Simulation summary

RPBE//rev-vdW-DF2 predicts that H2O2* → 2 OH* on CH3C-precovered Rh(111) (6.0 CH3C/nm²) (1.01 nm² surface supercell) (remark: any barrier to entering the layer is left out) has an ETS − E(gas-phase reactant) of 0.28 eV. TASK gives an O vacancy with added Cl near the interface of amorphous HfO2 on amorphous In2O3 (2.0 Å into the amorphous HfO2 from interface 1) (remark: one site in one model; shallow levels aren't counted; includes a wider rearrangement of the stack) a stable charge state at the a-In2O3 VBM of 3 e and a defect charge state with the Fermi level at the conduction band edge of amorphous In2O3 of 1 e. r2SCAN+rVV10 gives a slab model of the monoclinic HfO2 (011) surface (P21/c, free-standing, 8 cation layers) (NH substituted for O on both faces, 1 per face per 37 Å² cell) (remark: not checked against measurements) a surface energy γ (mean of both faces, relative to the crystal and free NH3 and H2O at 0 K) of 2.40 J m-2, a formation energy relative to bulk monoclinic P21/c and gas-phase NH3 and H2O at 0 K of 698.9 meV per cation and a substitution energy relative to the clean slab, per O replaced by NH, with NH3 as reactant and H2O as by-product (negative if exothermic) of 0.976 eV. transition-state theory on r2SCAN+rVV10 gives the reaction GeH2(g) + Cl* → GeH2Cl* (insertion in a surface bond) at a surface Si atom on Cl/Si(001)-(2×1) (surface cell area 2.36 nm²) (remark: not checked against measurements) a log10(rate/s⁻¹) per free site from the gas at 1 Torr, 400 °C of 3.9, a log10(rate/s⁻¹) per free site from the gas at 1 Torr, 600 °C of 3.4, a log10(rate/s⁻¹) per free site from the gas at 1 Torr, 800 °C of 3.1, a log10(rate/s⁻¹) per free site from the gas at 1 Torr, 1000 °C of 3.0, a base-10 logarithm of the rate constant (s⁻¹) at 400 °C, with the adsorbed state as the initial state of 12.0 and a base-10 logarithm of the rate constant (s⁻¹) at 600 °C, with the adsorbed state as the initial state of 12.1. rev-vdW-DF2 gives atomic S on the Si-terminated C54-TiSi2(111) surface (axes a < b < c, 1.5 S atoms/nm², most stable site) (remark: the clean surface is partly reconstructed) a lowest of the three S normal-mode frequencies in a rigid host of 169 1/cm, a frequency ν of the second stiffest of the three localized S modes with the host held fixed of 223 1/cm and a largest of the three sulfur vibration frequencies in the rigid-lattice approximation of 341 1/cm. PBE0-D3(BJ)//ωB97X-D3(BJ) gives the ionizing electron–Fe(CO)4(PH3) collision in the gas phase that yields the Fe(CO)4 cation, a neutral PH3 fragment and 2 free electrons (remark: not checked against measurements; the double hybrid and the other functionals disagree; a ground state's spin is unsure) a thermodynamic threshold energy at 0 K of 8.61 eV. DFT-HSE06 predicts that As at an interstitial site in 2H-WS2 (remark: a lower state may be missing; a charge may not be stable; this method missed its lab check) has a most positive stable charge of 2 e. LAK on r2SCAN geometries gives an O atom (bonded to 4 Ga; 2.77 Å from the defect) at interstitial H (charge -1; as a hydroxyl; nearest metals Ga at 2.5 Å, Ga at 2.5 Å, Ga at 2.6 Å, Ga at 2.7 Å and Ga at 2.7 Å) in amorphous Ga2O3 (remark: such values missed their lab check; a learned potential made the glass; metals trap two of the electrons, and in HSE06 such forms are almost never as stable as charge +1; includes a lasting rearrangement of the glass) a ¹⁷O QCC (C_Q) of -4.07 MHz. LAK on r2SCAN geometries gives an O atom (bonded to 1 In and 2 Zn; 3.31 Å from the defect) at an O vacancy (charge 0; the missing O was bonded to 1 In, 2 Ga and 1 Zn; nearest metals Ga at 1.7 Å, Zn at 1.8 Å, In at 2.4 Å, Ga at 2.5 Å and Ga at 3.4 Å) in InGaZnO4 in a low-density amorphous state at 5.53 g/cm³ (remark: such values missed their lab check; a learned potential made the glass) a ¹⁷O QCC (C_Q) of 4.44 MHz. detailed balance with unit sticking on RPBE//rev-vdW-DF2 predicts that AlI3 adsorbed on Al-terminated Al3Ta(110) (remark: the same calculation in rev-vdW-DF2 missed its lab check on binding energies) has a desorption rate constant at 200 °C, log10(k/s⁻¹) of 1.2, a desorption rate constant at 300 °C, log10(k/s⁻¹) of 3.9 and a desorption rate constant at 400 °C, log10(k/s⁻¹) of 5.8. CCSD(T)//ωB97X-D3(BJ) gives the addition channel of the gas-phase MoO2F2 + Si2H6 reaction leading to MoO(SiH3O)(SiH3)F2 (remark: not checked against measurements) an enthalpy of reaction at 298 K of -55.1 kJ mol⁻¹. r2SCAN+rVV10 predicts that the reaction Mo(CO)6 → Mo(CO)5* + CO* at a full inhibitor layer of ethanethiol (bound by EtSH → C2H5S* + ½ H2; 6.1 per nm²), less one molecule per cell, on pristine W(110) (1.48 nm² surface unit cell) (remark: not checked against measurements; other bonds change too; the inhibitors move aside, over an unknown barrier) has a reaction energy from the separated reactants to the adsorbed products of -2.47 eV.